With r2SCAN+rVV10, we obtain for ZrSiTe (space group P4/nmm, no. 129) an electrons per atom (filled shells, Zr 4d) of 3.1, a band centre from the Fermi level (filled shells, Zr 4d) of -2.65 eV, an electrons per atom (filled shells, Si 3p) of 2.8, an electrons per atom (filled shells, Te 5s) of 1.7, a band centre from the Fermi level (filled shells, Te 5s) of -11.49 eV and an electrons per atom (filled shells, Te 5p) of 4.3.

Calculations on BaSrAl4 (space group Imm2) with DFT (r2SCAN) yield an electrons per atom (filled shells, Ba 5p) of 5.9, a band centre from the Fermi level (filled shells, Ba 5p) of -13.93 eV, an electrons per atom (filled shells, Al 3p) of 2.6 and a band centre from the Fermi level (filled shells, Al 3p) of -2.43 eV.

With DFT (r2SCAN), we obtain for InPt3Sr2Si4 (space group P-4m2, no. 115) an electrons per atom (filled shells, Pt 5d) of 9.0, a band centre from the Fermi level (filled shells, Pt 5d) of -4.00 eV, an electrons per atom (filled shells, In 5s) of 1.0, a band centre from the Fermi level (filled shells, In 5s) of -6.86 eV, an electrons per atom (filled shells, In 5p) of 2.3 and a band centre from the Fermi level (filled shells, In 5p) of -4.29 eV.

Calculations on Pd3MgAs (space group C2/m, no. 12) with DFT (r2SCAN) yield an electrons per atom (filled shells, Pd 4d) of 9.4, a band centre from the Fermi level (filled shells, Pd 4d) of -3.03 eV, an electrons per atom (filled shells, As 4s) of 1.7, a band centre from the Fermi level (filled shells, As 4s) of -11.31 eV, an electrons per atom (filled shells, As 4p) of 3.6 and a band centre from the Fermi level (filled shells, As 4p) of -4.09 eV.